With r²SCAN+rVV10, we obtain for the ScSb(100)/Hf(0001) interface an ideal work of separation of 2.45 J/m^2, a shortest distance across the interface of 2.85 angstrom and a ΔΦ (ScSb relative to Hf) of -0.34 eV.